{"formula": "single O vacancy near where noncrystalline Al2O3 meets the (11-20) face of ZnO", "case": "0.6 Å into the ZnO from interface 2, at a site bonded to 1 Al + 3 Zn", "xc": "HSE06", "remark": "one site in one model; this method missed its lab check", "Fermi-contact term A_iso for Zn-67, atom of highest spin density, q = +1 [MHz]": 281.8}